Computed values

tetragonal MgCu$_2$SiTe$_4$ (space group No. 121) by r2SCAN+rVV10 => elongation of the equilibrium shape 1, flatness of the equilibrium shape 1.18, mean surface energy of the equilibrium shape 0.53 J/m², formation energy of a 5 nm particle -0.202 eV per atom, sphericity of the equilibrium shape 0.95